1. CuPt-ordered In₂PAs: PBEsol crystal density 5.232 g/cm³, average nearest-neighbor distance ⟨d_NN⟩ 2.565 Å
2. AgSbSSe [#160]: r2SCAN crystal density 5.049 g/cm³, average nearest-neighbor distance ⟨d_NN⟩ 2.565 Å, a-axis lattice constant 4.697 Å, unit cell dimension c 17.59 Å, average distance from the Sb site to its 4 nearest neighbors 2.655 Å
3. La₄SbAs₃ [#221]: PBE crystal density 6.011 g/cm³, average nearest-neighbor distance ⟨d_NN⟩ 3.146 Å, a-axis lattice constant 6.293 Å, average distance from the As site to its 6 nearest neighbors 3.146 Å
4. Cu₃CdS₂Se₂ [#156]: PBEsol crystal density 5.493 g/cm³, average nearest-neighbor distance ⟨d_NN⟩ 2.292 Å, a-axis lattice constant 3.736 Å, unit cell dimension c 13.13 Å, average distance from the Cu site to its 4 nearest neighbors 2.296 Å